{"formula": "gaseous ZnMe(OEt)", "case": "name: ethoxo(methyl)zinc", "xc": "binary-encounter-Bethe (BEB) theory on Hartree-Fock orbitals with an ωB97M-V threshold", "remark": "not checked against measurements", "k_ion (Maxwellian electrons, k_BT = 2 eV) [m³/s]": 3.6e-16, "k_ion (Maxwellian electrons, k_BT = 3 eV) [m³/s]": 2.7e-15, "k_ion (Maxwellian electrons, k_BT = 5 eV) [m³/s]": 1.7e-14, "k_ion (Maxwellian electrons, k_BT = 10 eV) [m³/s]": 8.6e-14}
{"formula": "gaseous CrI2", "case": "name: chromium diiodide", "xc": "binary-encounter-Bethe (BEB) theory on Hartree-Fock orbitals with an ωB97M-V threshold", "remark": "not checked against measurements; its ionization threshold is unsure; Hartree-Fock's electronic state may differ from DFT's", "k_ion (Maxwellian electrons, k_BT = 2 eV) [m³/s]": 7.5e-16, "k_ion (Maxwellian electrons, k_BT = 3 eV) [m³/s]": 5.4e-15, "k_ion (Maxwellian electrons, k_BT = 5 eV) [m³/s]": 3e-14, "k_ion (Maxwellian electrons, k_BT = 10 eV) [m³/s]": 1.3e-13}
{"formula": "gaseous Zr(O)H2", "case": "name: dihydridooxozirconium", "xc": "binary-encounter-Bethe (BEB) theory on Hartree-Fock orbitals with an ωB97M-V threshold", "remark": "not checked against measurements; Hartree-Fock's electronic state may differ from DFT's", "k_ion (Maxwellian electrons, k_BT = 2 eV) [m³/s]": 2.1e-16, "k_ion (Maxwellian electrons, k_BT = 3 eV) [m³/s]": 1.8e-15, "k_ion (Maxwellian electrons, k_BT = 5 eV) [m³/s]": 1.1e-14, "k_ion (Maxwellian electrons, k_BT = 10 eV) [m³/s]": 5.4e-14}
{"formula": "gaseous Te(tBu)2", "case": "name: bis(tert-butyl)tellurium", "xc": "binary-encounter-Bethe (BEB) theory on Hartree-Fock orbitals with an ωB97M-V threshold", "remark": "not checked against measurements", "k_ion (Maxwellian electrons, k_BT = 2 eV) [m³/s]": 1.5e-15, "k_ion (Maxwellian electrons, k_BT = 3 eV) [m³/s]": 8.5e-15, "k_ion (Maxwellian electrons, k_BT = 5 eV) [m³/s]": 4.4e-14, "k_ion (Maxwellian electrons, k_BT = 10 eV) [m³/s]": 2e-13}
{"formula": "gaseous SeF5", "case": "name: selenium pentafluoride", "xc": "binary-encounter-Bethe (BEB) theory on Hartree-Fock orbitals with an ωB97M-V threshold", "remark": "not checked against measurements", "k_ion (Maxwellian electrons, k_BT = 2 eV) [m³/s]": 1.1e-17, "k_ion (Maxwellian electrons, k_BT = 3 eV) [m³/s]": 1.8e-16, "k_ion (Maxwellian electrons, k_BT = 5 eV) [m³/s]": 2.3e-15, "k_ion (Maxwellian electrons, k_BT = 10 eV) [m³/s]": 2.3e-14}
{"formula": "gaseous AlMe2F", "case": "name: fluorodimethylaluminium", "xc": "binary-encounter-Bethe (BEB) theory on Hartree-Fock orbitals with an ωB97M-V threshold", "remark": "not checked against measurements", "k_ion (Maxwellian electrons, k_BT = 2 eV) [m³/s]": 1.4e-16, "k_ion (Maxwellian electrons, k_BT = 3 eV) [m³/s]": 1.4e-15, "k_ion (Maxwellian electrons, k_BT = 5 eV) [m³/s]": 1e-14, "k_ion (Maxwellian electrons, k_BT = 10 eV) [m³/s]": 5.9e-14}
{"formula": "gaseous Fe(OH)", "case": "name: hydroxoiron", "xc": "binary-encounter-Bethe (BEB) theory on Hartree-Fock orbitals with an ωB97M-V threshold", "remark": "not checked against measurements; Hartree-Fock's electronic state may differ from DFT's; a ground state's spin is unsure", "k_ion (Maxwellian electrons, k_BT = 2 eV) [m³/s]": 4.9e-16, "k_ion (Maxwellian electrons, k_BT = 3 eV) [m³/s]": 2.5e-15, "k_ion (Maxwellian electrons, k_BT = 5 eV) [m³/s]": 1.1e-14, "k_ion (Maxwellian electrons, k_BT = 10 eV) [m³/s]": 4.5e-14}
{"formula": "gaseous Al(SiH3)Cl", "case": "name: chloro(silyl)aluminium", "xc": "binary-encounter-Bethe (BEB) theory on Hartree-Fock orbitals with an ωB97M-V threshold", "remark": "not checked against measurements", "k_ion (Maxwellian electrons, k_BT = 2 eV) [m³/s]": 7e-16, "k_ion (Maxwellian electrons, k_BT = 3 eV) [m³/s]": 4.1e-15, "k_ion (Maxwellian electrons, k_BT = 5 eV) [m³/s]": 2.2e-14, "k_ion (Maxwellian electrons, k_BT = 10 eV) [m³/s]": 9.5e-14}
{"formula": "gaseous As(OMe)3", "case": "name: trimethoxyarsine", "xc": "binary-encounter-Bethe (BEB) theory on Hartree-Fock orbitals with an ωB97M-V threshold", "remark": "not checked against measurements", "k_ion (Maxwellian electrons, k_BT = 2 eV) [m³/s]": 2.3e-16, "k_ion (Maxwellian electrons, k_BT = 3 eV) [m³/s]": 2.1e-15, "k_ion (Maxwellian electrons, k_BT = 5 eV) [m³/s]": 1.5e-14, "k_ion (Maxwellian electrons, k_BT = 10 eV) [m³/s]": 9.2e-14}
{"formula": "gaseous MoCl4(NMe2)", "case": "name: tetrachloro(dimethylamido)molybdenum", "xc": "binary-encounter-Bethe (BEB) theory on Hartree-Fock orbitals with an ωB97M-V threshold", "remark": "not checked against measurements; Hartree-Fock's electronic state may differ from DFT's", "k_ion (Maxwellian electrons, k_BT = 2 eV) [m³/s]": 5.5e-16, "k_ion (Maxwellian electrons, k_BT = 3 eV) [m³/s]": 4.6e-15, "k_ion (Maxwellian electrons, k_BT = 5 eV) [m³/s]": 3e-14, "k_ion (Maxwellian electrons, k_BT = 10 eV) [m³/s]": 1.6e-13}
{"formula": "gaseous 4-NCC6H4NH2", "case": "name: 4-aminobenzonitrile", "xc": "binary-encounter-Bethe (BEB) theory on Hartree-Fock orbitals with an ωB97M-V threshold", "remark": "not checked against measurements", "k_ion (Maxwellian electrons, k_BT = 2 eV) [m³/s]": 5.2e-16, "k_ion (Maxwellian electrons, k_BT = 3 eV) [m³/s]": 3.6e-15, "k_ion (Maxwellian electrons, k_BT = 5 eV) [m³/s]": 2.1e-14, "k_ion (Maxwellian electrons, k_BT = 10 eV) [m³/s]": 1.1e-13}
{"formula": "gaseous AlCl2(OMe)", "case": "name: dichloro(methoxo)aluminium", "xc": "binary-encounter-Bethe (BEB) theory on Hartree-Fock orbitals with an ωB97M-V threshold", "remark": "not checked against measurements", "k_ion (Maxwellian electrons, k_BT = 2 eV) [m³/s]": 1.9e-16, "k_ion (Maxwellian electrons, k_BT = 3 eV) [m³/s]": 1.9e-15, "k_ion (Maxwellian electrons, k_BT = 5 eV) [m³/s]": 1.5e-14, "k_ion (Maxwellian electrons, k_BT = 10 eV) [m³/s]": 8.3e-14}